At the DFT (r2SCAN) level, the (121) surface plane of MgCaSiO4 olivine shows a surface energy σ of 1.4 J m-2.